First-principles data

compound	case	functional	remark	result
bare W(110)	reaction MoOF4 → MoF4* + O* at a full inhibitor layer of (dimethylamino)trimethylsilane (bound by SiMe3(NMe2) → SiC5H14N* + ½ H2; 2.0 per nm²), less one molecule per cell,, 1.48 nm² cell	r2SCAN+rVV10	not checked against measurements	reaction energy to the adsorbed products, relative to the separated reactants -5.49 eV
reaction Ru(dmpd)* + O* → Ru* + CH3C(CH2)CHC(CH2)(CH3)O* on Ru(10-15)	dmpd: 2,4-dimethylpentadienyl	RPBE//rev-vdW-DF2	this method puts whole depositions too far uphill	energy change of the surface reaction, each species adsorbed on its own 1.67 eV
the reaction CH3* + O* → CH2* + OH* on Ir(111)	-	rev-vdW-DF2	not checked against measurements	energy change of the surface reaction, each species adsorbed on its own 0.17 eV
conversion of adsorbed RhF6 and adsorbed AlCl2 into adsorbed RhF5 and adsorbed AlCl2F on Al/Rh-terminated RhAl(110)	-	r2SCAN+rVV10//rev-vdW-DF2	this method puts whole depositions too far uphill	energy change of the surface reaction, each species adsorbed on its own -4.23 eV
CCHCHCHCHCO* dissociation into CHCHCHCHC* and CO* on Rh(111)	-	rev-vdW-DF2	not checked against measurements	energy change of the surface reaction, each species adsorbed on its own -0.70 eV
TiSi2(131) surface step N(CH3)2(ad) → CH3NCH2(ad) + H(ad) (Strukturbericht C54, Si/Ti-terminated, cell edges a < b < c)	-	optB88-vdW//rev-vdW-DF2	not checked against measurements	energy change of the surface reaction, each species adsorbed on its own 0.04 eV
CHCHC(CHC)CHC* dissociation into CCHCCHC* and C2H2* on Ni(111)	-	r2SCAN+rVV10//rev-vdW-DF2	not checked against measurements	energy change of the surface reaction, each species adsorbed on its own 0.04 eV
H-covered Ge(001)-2×1, with its top layer of Si	reaction H* + H* → H2(g) (recombinative desorption) at the two atoms of one dimer (Si-H and Si-H), 2.56 nm² surface cell	RPBE//r2SCAN+rVV10	not checked against measurements	energy of reaction to the separated products 1.75 eV; reaction energy with products still adsorbed 1.76 eV; desorption energy of the gaseous product -0.01 eV